Computed values

amorphous InGaZnO4 (cooled at 3 K/ps), O atom (bonded to 3 Ga and 1 Zn at 1.93 to 2.29 Å), defect-free, quenched sample 4 by LAK on r2SCAN geometries (remark: such values missed their lab check; a learned potential made the glass; the sign means little, as η is near 1) => C_Q(¹⁷O) -2.67 MHz
quartz (silicon dioxide) (space group P3221), germanium substitutional on silicon, charge -1, spin 1/2, about C1 symmetry, nucleus: O with 2 Si at 1.60 to 1.63 Å, 3.29 Å from the atom with the most spin by HSE06 hybrid DFT (remark: a lower, rearranged state exists) => PAW-sphere p spin population of the atom 0.004 electrons
amorphous ternary oxide containing indium and zinc in a mole ratio of 1 to 1, O atom (neighbours Zn at 1.96 Å (which has 4 O), In at 2.02 Å (5 O), In at 2.14 Å (6 O)), defect-free, quenched sample 1, 1 eV broadening, energy scale calibrated to ZnO's measured peak by LAK with a full core hole on r2SCAN geometries (remark: such values missed their lab check; a learned potential made the glass) => O K-edge onset energy (σ = 0.25 Mb) 531.09 eV, O K-edge absorption centroid position in the 528–548 eV window 538.26 eV, E_peak (O K-edge XAS, peak 1 of 3) 533.7 eV, position of the 2nd of 3 oxygen K-edge absorption peaks 536.0 eV, E_peak (O K-edge absorption, peak 3 of 3) 538.8 eV
ZnCl* on Co(0001) by RPBE//rev-vdW-DF2 (remark: the same calculation in rev-vdW-DF2 missed its lab check) => reaction energy of formation from solid zinc, gaseous HCl and gaseous H2 -1.38 eV
splitting of adsorbed TaBr3 into adsorbed TaBr2 and one bromine adatom on the nitrogen-terminated (10-11) plane of epsilon-phase TaN by optB88-vdW//rev-vdW-DF2 (remark: this method puts whole depositions too far uphill) => ΔE_rxn (species adsorbed separately) -0.37 eV
diamond cubic elemental silicon, sulfur on a lattice site, charge +1, spin 1/2, about C3v symmetry, nucleus: Si with 4 Si at 2.35 to 2.37 Å, 3.76 Å from the atom with the most spin, mean of 6 alike by PBEsol on HSE06 geometries (remark: the isotropic part lacks core polarization) => ²⁹Si Fermi contact term -8.53 MHz, anisotropic ²⁹Si hyperfine constant b (A∥ = a + 2b) -0.50 MHz
aluminum-doped ZrO2 in the polar Pca2_1 phase, Al on 6.25% of cation sites with compensating V_O on 1.56% of O sites, (111) film at 0% biaxial strain, one quasi-random Zr30Al2O63 cell, single domain, axis 1 the long one and 3 along the polarization as counted from fluorite by DFT (PBEsol) (remark: not checked against measurements; functionals disagree widely) => stress-form piezoelectric constant (e33) -1.61 C/m²
interstitial F at the coincidence interface of tetragonal WSi2(110) with Ti-terminated TiN(111), one solute atom per 0.71 nm², matched at 4:9 surface cells, rotated by 0.2°, TiN strained by 1.2% and 0.4% by r2SCAN meta-GGA (remark: not checked against measurements; an idealized interface, with no sites tried inside the TiN; the conductor would break within itself first) => bulk-to-free-surface segregation energy of an interstitial solute, bulk WSi2 to WSi2 fracture surface (negative ⇒ segregation favoured) -7.11 eV
(-111)-oriented monoclinic HfO2 after surface hydroxylation (2.3 × 10¹⁴ terminal and 2.3 × 10¹⁴ bridging OH groups/cm²), N atom (in C6H16HfN2; bonded to 2 C and Hf) of the adsorbed product of the step O-H* + O-Hf(NEtMe)3* → (O)2Hf(NEtMe)2* + HNEtMe (earlier: Hf(NEtMe)4 binds at O-H and loses NEtMe as HNEtMe), coverage 0.76 per nm² by r2SCAN+rVV10 (remark: the product may have lower forms) => d(N–C) 1.45 Å, d(N–Hf) 2.02 Å, height above the topmost non-hydrogen atom of the adsorbate-free surface 2.4 Å
bare TiN(100), reaction [C6H6N]* + MoO2Br2 → Br* + [C6H6N]MoO2Br at a full inhibitor layer of aniline (bound by aniline → C6H6N* + ½ H2; 4.5 per nm²), 1.78 nm² cell by optB88-vdW//r2SCAN+rVV10 (remark: not checked against measurements; in the adsorbed product the ligand only bridges to the surface; other bonds change too) => E(adsorbed products) − E(separated reactants) 0.51 eV
Ru(0001), with a full layer of H in fcc hollows, F atom (bonded to 3 Ru of the surface; accepting an H bond from F) of reacted F2 (split into HF (with H from the slab, with no bond to the surface) and F (on Ru)), coverage 0.99 per nm² by r2SCAN ΔSCF on r2SCAN+rVV10 geometries (remark: not checked against measurements; other products may be lower) => F 1s core-electron binding energy shift (ΔCEBE) from F-bound F in F2 vapor, vacuum-referenced by adding the adsorbate-free surface's work function -8.55 eV, F 1s XPS shift, initial-state part (ref. F bonded to F in F2 gas, Φ of adsorbate-free surface added) -3.39 eV, final-state contribution ΔE_final to the F 1s BE shift from F bonded to a neighboring F in gaseous F2 (vacuum-referenced by adding the adsorbate-free surface's work function) -5.16 eV
slab model of the tetragonal ZrO2 (001) surface (P42/nmc, free-standing, 6 cation layers), indexed on a 3.6 × 3.6 × 5.2 Å cell, in-plane lattice relaxed, with areas as cut, bare by HSE06 on r2SCAN+rVV10 geometries (remark: not checked against measurements) => parent bulk phase energy with the monoclinic (P21/c) bulk set to zero 95.3 meV per cation
α-Al2O3 (space group R-3c), interstitial Ni, charge +2, 2 unpaired electrons, no free-carrier scattering, 1e20 defects/cm³ by PBEsol (partly with r2SCAN force constants) + T-matrix and Boltzmann transport (remark: the same calculation in r2SCAN missed its lab check on dopants that give free carriers; the defect's scattering is probably a little low; leaves out scattering by the defect's spin or reorientation) => in-plane (⊥ c) lattice thermal conductivity at 300 K 28.1 W m⁻¹ K⁻¹, κph(300 K) along c 28.6 W m⁻¹ K⁻¹
clean InAs(110), reaction Zn (adatom) + In (top layer) → Zn (top layer) + In (adatom) (an adatom's exchange into the top layer), 1.57 nm² cell by r2SCAN+rVV10 (remark: not checked against measurements) => reaction energy -0.33 eV
gas-phase reaction WOBr → WBr + O by ωB97M(2)//PBE0-D3(BJ) (remark: not checked against measurements) => enthalpy change for the reaction at 298 K 747.3 kJ mol⁻¹
isolated system of two neutral hafnium atoms, lowest electronic state found, the interaction energy over the bare nuclei's repulsion by scalar-relativistic r2SCAN (remark: not checked against measurements; lacks spin-orbit coupling, which matters here) => ratio of the interatomic potential to the unscreened nuclear Coulomb repulsion at 1.8 Å 7.69e-05, ratio of the interatomic potential to the unscreened nuclear Coulomb repulsion at 2 Å -1.58e-05, ratio of the interatomic potential to the unscreened nuclear Coulomb repulsion at 2.2 Å -5.96e-05
wurtzite aluminium nitride, antimony substitutional on aluminum, neutral, averaged over directions by HSE06 (partly with r2SCAN force constants) + T-matrix and Boltzmann transport (remark: the same calculation in r2SCAN missed its lab check) => κ_lat(300 K) at a defect concentration of 1×10¹⁷ cm⁻³ 337 W m⁻¹ K⁻¹, lattice thermal conductivity (LTC) with 1 × 10^18 defects/cm^3 at T = 300 K 316 W m⁻¹ K⁻¹, lattice thermal conductivity κl (300 K, 1e19 defects/cm³) 237 W m⁻¹ K⁻¹, phononic thermal conductivity at 300 K with 1 × 10²⁰ defects per cubic centimeter 102 W m⁻¹ K⁻¹, 300 K lattice thermal conductivity at a defect density of 1E21 cm-3 26.8 W m⁻¹ K⁻¹
magnesia (space group Fm-3m), complex formed by a magnesium monovacancy and hydrogen at an interstitial site, charge +1, spin 1, about Cs symmetry, nucleus: Mg with 6 O at 2.00 to 2.23 Å, 4.81 Å from the atom with the most spin by DD-PBE0 on HSE06 geometries (remark: HSE06, which gave the structure, may spread the hole too far; the isotropic part lacks core polarization) => A_iso(²⁵Mg) 2.91 MHz, ²⁵Mg axial hyperfine parameter b (A∥ = a + 2b) -0.44 MHz
otherwise clean Ge(001)-2×1, reaction SiH2Cl* → SiH2* + Cl* (decomposition of an adsorbed fragment; the group's Cl moves to a surface Ge atom that is bonded to its site, and its Si atom bonds to a surface Ge atom that is bonded to its site) at neighbouring atoms of two dimers in one row (Ge-SiH2Cl and Ge-Cl), 2.56 nm² cell by transition-state theory on HSE06-D3(BJ)//r2SCAN+rVV10 (remark: r2SCAN+rVV10 missed its lab check on barriers) => log10 of the rate constant in s⁻¹ at 300 °C 6.5, log10 of the rate constant in s⁻¹ at 400 °C 7.3, log10 of the rate constant in s⁻¹ at 500 °C 8.0
Cl-adsorbed Cu(111) (θ = 18.2 Cl/nm², initially adsorbate-free surface), reaction 1/2 Cl2(g) → Cl(surface), 0.66 nm² cell by RPBE//r2SCAN+rVV10 (remark: r2SCAN+rVV10 missed its lab check; a rebuilt layer, which a real surface needn't reach; r2SCAN+rVV10's magnetism here may be an artefact) => average ΔE of reaction over the coverage range from zero to the present coverage -0.92 eV, mean differential reaction energy over the coverage step from 13.7 per nm² to this coverage -0.59 eV
a-Si3N4 with 4.3 NH2/nm² and 4.3 NH/nm², reaction [C5H7O2]* + Mo(NMe2)4 → NMe2* + [C5H7O2]Mo(NMe2)3 (Mo(NMe2)4 = tetrakis(dimethylamido)molybdenum) at a full inhibitor layer of acetylacetone (enol) (bound by Hacac + NH2* → C5H7O2* + NH3; 3.4 per nm²), less one molecule per cell,, 1.16 nm² cell, gas at 10 Pa by transition-state theory on HSE06-D3(BJ)//r2SCAN+rVV10 (remark: not checked against measurements; from a constrained structure, not a true saddle; its edge-sharing tetrahedra may be unusually reactive; one patch of a glass that a learned potential made; the slab has a lower form; with estimated vibrations) => log10 of the rate constant from the adsorbed state in s⁻¹ at 250 °C -28.5
amorphous ternary oxide containing indium and zinc in a mole ratio of 1 to 2, Zn atom (bonded to 5 O at 1.96 to 2.34 Å), defect-free, quenched sample 2 by HSE06 on r2SCAN geometries (remark: such values missed their lab check; a learned potential made the glass) => ⁶⁷Zn NMR quadrupolar coupling parameter C_Q -18.7 MHz
the gas-phase dissociation C2HCl3 → CCl2CCl + H, parent molecule: trichloroethylene by ωB97M-V//ωB97X-D3(BJ) (remark: not checked against measurements) => D_0 4.73 eV
the aqueous cleavage of the Si-O bond of Si(CH3)2(OH)-OSi(OH)3 (a cluster model of a low-k organosilicate) by acid hydrolysis with H3O⁺, 3 further explicit waters, etchant at 1 mol/L, associative path by LC-ωPBE-D3(BJ)/SMD//B3LYP-D4 (remark: this method missed its lab check; probably too high, as the hydronium must stay beside the bond) => Gibbs free energy of the reactant complex relative to the separated reactants at 25 °C 23.7 kJ mol⁻¹, relative Gibbs energy of the intermediate adduct (25 °C, separated reactants taken as zero) 90.4 kJ mol⁻¹, Gibbs free energy change ΔG on going from the separated reactants to the second TS (Si–O scission) at 25 °C 102.9 kJ mol⁻¹, free energy of the product complex with respect to the isolated reactants at 25 °C 56.4 kJ mol⁻¹